Calculated properties

At the r2SCAN+rVV10 level, AuInP2 [C2221] shows an enthalpy of formation of -0.10 eV atom⁻¹.

At the r2SCAN+rVV10 level, Ag2HgSnS4 [Pc] shows a computed VBM–CBM gap of 0.50 eV. Experiment gives Ag2HgSnS4 (orthorhombic) a band gap of 1.38 eV (298 K).

At the r2SCAN+U level, cubic perovskite strontium manganese trioxide shows a modulus of rigidity of 128.6 GPa and an E-modulus of 314 GPa.

At the r2SCAN meta-GGA level, Mn2AlGeTe6 [R3] shows a largest atomic magnetic moment of 4.02 μ_B, a magnetization of 0.28 T, an abs(P(EF)) of 100 % and an E(lowest non-FM order) − E(FM) of 52 meV per magnetic atom.